Calculations on a Ge dangling bond backed by two Si and one Ge near the interface of SiO2 on relaxed Si0.75Ge0.25(001) (1.4 Å into the Si0.75Ge0.25 from interface 1, total charge +1, reaction: Ge-H + H in a bond of the channel → bare Ge + H2) with HSE06 + transition-state theory with a kT/h prefactor (remark: one path at one site in one model; the reactants have a lower arrangement; this method missed its lab check) yield a log10 of the zero-point-corrected forward rate per second (at 125 °C) of 4.4 and a log10 of the zero-point-corrected forward rate per second (at 400 °C) of 8.1.